Calculated properties

- Pb3Br2F4 in P-3m1: HSE06+D3 computed E_g^dir 4.30 eV, mass density 6.97 g cm⁻³
- α-TiNBr in Pmmn: hybrid DFT (HSE06) computed E_g^dir 1.60 eV